Computed values

PBEsol gives SrMgAsO4F (space group C2/c) (remark: without LO-TO splitting) a highest Γ-point phonon frequency of 820 cm⁻¹.